BaSrTi2O6 [P4mm]
functional: r2SCANh
mean atomic volume: 12.3 A^3/atom

GeV3O9 [P4/ncc]
functional: r2SCAN+U
formation energy: -2.21 eV per atom

Rb2Cr2O7 [C2/c]
functional: r²SCAN
formation energy: -2.03 eV per atom

Mg2HgTe3 [Cc]
functional: r2SCAN+rVV10
theoretical density: 5.17 g/cc
E_hull (compound itself excluded from the hull): 12 meV/atom
E_coh: 2.71 eV per atom